First-principles data

Within PBEsol, Zn4CuCaBaGe3 [P-4m2] (+1.5% biaxial strain in the (001) plane) is found to have a N(E) within ~0.4 eV of EF of 0.335 states/eV per atom, an energy relative to the unstrained structure of 2.500 meV per atom and a half-trace of the in-plane stress tensor (compression negative) of 1.343 GPa.

Si5S6 [C2/m] (+0.8% uniaxial strain along [100]) was studied in r2SCAN, where its N(E) within ~0.4 eV of EF equals 0.281 states/eV per atom, its energy relative to the unstrained structure equals 0.071 meV per atom and its σ_uniaxial (tensile > 0) equals 0.303 GPa.